First-principles data

Task: estimate the DFT-LDA result for CuBiPCl in P3m1, no. 156.
Answer: calculated band gap E_g 0.4 eV